DFT results

r2SCAN meta-GGA gives EuCo2P2 (space group I4/mmm, tetragonal) a maximum local magnetic moment of 6.74 μB, a magnetization of 1.22 T, an abs(P(EF)) of 37 % and an E(lowest non-FM order) − E(FM) of 3 meV per magnetic atom. r2SCAN meta-GGA predicts that Ca2Co3Ge5 (space group Ibam, orthorhombic) has a maximum local magnetic moment of 1.02 μB, a magnetization of 0.08 T, an abs(P(EF)) of 3 % and an E(lowest non-FM order) − E(FM) of 2 meV per magnetic atom.